First-principles data

Compound & Case & Theory & Remark & Result \\
\hline
dissociation of adsorbed CNH into adsorbed CN and H on the Hf/N-terminated HfN(100) surface & - & rev-vdW-DF2 & this method missed its lab check; the program warned about an electronic state & activation energy from the adsorbed reactant 0.87 eV \\
gaseous SF5 & name: sulfur pentafluoride & ωB97M-V//ωB97X-D3(BJ) & - & F(2p) character of the hole left by vertical ionisation 50 %; S(3p) character of the hole left by vertical ionisation 23 %; S(3s) character of the hole left by vertical ionisation 22 %; vacated-MO fraction outside the free atoms' occupied AO shells (vertical ionization) 5 %; RMS radius of the orbital vacated by vertical ionization 1.4 Å \\
t-phase (P42/nmc) Hf$_{0.5}$Zr$_{0.5}$O$_2$ with La and Ce dopants on 12.5% and 6.25% of the cation sites and compensating vacancies on 3.12% of the O sublattice & fully relaxed, single Hf$_{13}$Zr$_{13}$La$_4$Ce$_2$O$_{62}$ SQS & HSE06 on r²SCAN+rVV10 geometries & not checked against measurements; the tetragonal cell is distorted, and is tetragonal only on average & theoretical bandgap energy (counting any defect levels) 3.54 eV \\
reaction SiH$_2$Cl* → SiHCl* + H* on Ru/Si-terminated CsCl-type RuSi(110) & - & r²SCAN+rVV10//rev-vdW-DF2 & the same calculation in rev-vdW-DF2 missed its lab check & activation energy from the adsorbed reactant 0.63 eV \\